Simulation summary

Within r2SCAN, Ta2Pd9Sn (space group P4/mmm) is found to have a lightness in the CIE L*a*b* color space of 83, an a* coordinate in CIELAB color space of -2, a yellowness (b*) of 3 and a chroma (C*$_{ab}$) of 3.
intermetallic ScNiZnAl (space group F$\bar{4}$3m) was studied in r2SCAN, where its average Bader volume of Sc equals 10.4 Å³, its average Bader volume of Ni equals 18.9 Å³, its average Bader volume of Zn equals 17.8 Å³ and its average Bader volume of Al equals 11.4 Å³.
magnesium gold arsenide (Mg$_{6}$Au$_{5}$As) (space group Immm) was studied in r2SCAN, where its worst-axis resistivity scaling figure of merit ρ$_{0}$ × λ equals 16.5 ×10⁻¹⁶ Ω m².
Within r2SCAN, Hf3PtCu2Zn3 (space group P-62m) is found to have an Im ε$_{inter}$ at ħω = 3 eV of 9.1 and an Im ε$_{inter}$ at ħω = 5 eV of 9.4.
Within r2SCAN+rVV10, Na2PbPuTe4 (space group P2/m) is found to have a m$_{e}$*[100] of 6.3 m0, an electron effective mass along the b axis of 13 m0 and an effective mass of electrons along the ab-plane normal of 14 m0.
Rb$_{2}$Ti(BO$_{3}$)$_{2}$ (space group R$\bar{3}$m) was studied in r2SCAN, where its effective mass of electrons equals 1.70 m0.
francium mercury telluride (Fr$_{2}$HgTe$_{2}$) (space group C2/m) was studied in r2SCAN+rVV10, where its zz component of the Fr electric-field-gradient tensor in its principal axis system equals 19.7 ×10²¹ V/m², its EFG asymmetry (Fr) equals 0.31, its zz component of the Te electric-field-gradient tensor in its principal axis system equals 52.2 ×10²¹ V/m² and its EFG asymmetry (Te) equals 0.16.
Within r2SCAN, intermetallic Sr$_{3}$Mg$_{7}$Zn$_{2}$ (space group R$\bar{3}$m) is found to have a strontium 4d density of states at the Fermi energy per eV per strontium atom of 1.07 and a zinc 3d density of states at the Fermi energy per eV per zinc atom of 0.005.
rubidium copper bromide (Rb$_{2}$CuBr$_{4}$) (space group P4/mmm) was studied in r2SCAN+rVV10, where its net magnetic moment μ equals 0.00 μB per atom.
Within r2SCAN, intermetallic V$_{6}$FePt (space group Amm2) is found to have a μ_Fe of 2.58 μB and a μ_Pt of 0.09 μB.
Within r2SCAN, intermetallic Mg$_{2}$IrSn (space group P6$_{3}$/mmc) is found to have an Im ε$_{inter}$ at ħω = 0.5 eV of 12, an Im ε$_{inter}$ at ħω = 0.75 eV of 16, an Im ε$_{inter}$ at ħω = 1 eV of 17, an Im ε$_{inter}$ at ħω = 1.25 eV of 11, an Im ε$_{inter}$ at ħω = 1.5 eV of 13 and an Im ε$_{inter}$ at ħω = 2 eV of 14.
Within HSE06, C$_{12}$H$_{8}$CdN$_{8}$S$_{2}$ (space group P$\bar{1}$) is found to have a calculated E$_{g}$ of 4.26 eV.